Computed values

With ωB97M-V/SMD//B3LYP-D4, we obtain for the second intermediate in the aqueous cleavage of the B-N bond of B(NH2)(OH)-NHB(NH2)2 (a cluster model of boron nitride) by acid hydrolysis with H3O⁺ (3 further explicit waters, etchant at 1 mol/L, associative path; at this point: adduct) a WBI of the B–N bond to the leaving group of 0.81, a q_IAO(central B) of 0.83 e and an intrinsic atomic orbital (IAO) charge of the departing nitrogen of -0.85 e.
With ωB97M-V/SMD//B3LYP-D4, we obtain for the first transition state in the aqueous cleavage of the B-N bond of B(OH)2-NHB(NH2)2 (a cluster model of boron nitride) by HF with H3O⁺ (3 further explicit waters, etchant at 1 mol/L, its parts already together, associative path; at this point: B-F forms and H transfer) a WBI of the B–N bond to the leaving group of 0.88, a q_IAO(central B) of 0.88 e, an intrinsic atomic orbital (IAO) charge of the departing nitrogen of -0.84 e and a Wiberg bond index (WBI) for the incipient B–F bond of 0.32.